First-principles data

Task: estimate the r2SCAN result for NbTa2W4 (R-3m).
Answer: density of electronic states g(E) within roughly 0.2 eV on either side of the Fermi level 0.568 states/eV per atom

Q: What does MACE-MPA-0 (machine-learned potential) give for CsCl-type MnPd (sheared by +1.8% between the [110] and [001] axes) (remark: not the ground state; without LO-TO splitting)?
A: The highest-frequency Γ mode without LO–TO splitting is 193 cm-1.